Within r2SCAN+rVV10, the etch step (*N)2(*NH)SiF + HF(g) + HF(g) → (*N)(*NH)SiF2 + *NH + HF(g) (HF breaking the Si-N back bond (to *N), with a second HF as the proton's relay) on (0001) surface of β-Si$_{3}$N$_{4}$ terminated by OH (6.0 nm⁻²) and NH (6.0 nm⁻²) (1.50 nm² cell) (remark: not checked against measurements; the surface is metastable, as it has a lower form) is found to have a total adsorption energy of the two co-adsorbed reactants (negative for exothermic adsorption) of -1.19 eV.
Within rev-vdW-DF2//r2SCAN+rVV10, the etch step (*O)3Si(OH) + HF(g) + HF(g) → (*O)2SiF(OH) + *OH + HF(g) (HF breaking the Si-O back bond, with a second HF as the proton's relay) on noncrystalline SiO$_{2}$ with a mixed termination of Me3SiO (2.1 per nm²) and OH (2.1 per nm²) (at the Si that starts bonded to O at 1.60, O at 1.61, O at 1.62 and O at 1.65 Å, whose 1.60 Å bond breaks, 1.45 nm² cell) (remark: not checked against measurements; one patch of a glass that a learned potential made; one site of one small amorphous model) is found to have a total adsorption energy of the two co-adsorbed reactants (negative for exothermic adsorption) of -1.04 eV, a ΔE$_{rxn}$ with reactants and products at infinite separation of 0.52 eV, a reaction energy from separated reactants to separated products at the most favorable site found of -0.94 eV and an energy of reaction from infinitely separated reactants to surface-bound products prior to desorption of 0.09 eV.